Q: What does r2SCAN give for LiAl2SbO6 (R3, No. 146)?
A: The m_e* in the ab plane is 0.45 m_0 and the electron effective mass along [001] is 0.53 m_0.

Q: What does r2SCAN+rVV10 give for InBrF (C2/m, No. 12)?
A: The electron effective mass along b is 0.46 m_0, the electron mass 2° off the [10−1] direction is 0.55 m_0 and the electron mass 10° off the [101] direction is 2.6 m_0.

Task: estimate the r2SCAN+rVV10 result for IrSbBr6 (C2).
Answer: electron mass 9° off the [101] direction 0.78 m_0, electron effective mass along b 3.2 m_0 and electron mass 7° off the [10−1] direction 3.7 m_0

Task: estimate the r2SCAN result for Bi2MgMnS4Br2 (C2/m, No. 12).
Answer: electron effective mass along b 0.23 m_0, electron effective mass along [001] 0.77 m_0 and effective mass of electrons along the crystallographic a axis 2.8 m_0

Q: What does r2SCAN give for TiRhSn (Cm, No. 8)?
A: The electron effective mass along b is 2.6 m_0, the electron mass 3° off the [10−1] direction is 2.8 m_0 and the electron mass 5° off the [101] direction is 5.0 m_0.

Q: What does r2SCAN+rVV10 give for CsNa5Se3 (Cmcm)?
A: The electron effective mass along [001] is 0.25 m_0, the electron effective mass along b is 0.26 m_0 and the effective mass of electrons along the crystallographic a axis is 0.27 m_0.

Task: estimate the r2SCAN result for BaSi2O4(OH)2·2H2O (P21/c).
Answer: m_e* along [101] 0.47 m_0, electron effective mass along b 0.47 m_0 and electron mass 3° off the [10−1] direction 0.49 m_0

Q: What does r2SCAN give for rhombohedral C3S?
A: The m_e* in the ab plane is 0.50 m_0 and the electron effective mass along [001] is 0.50 m_0.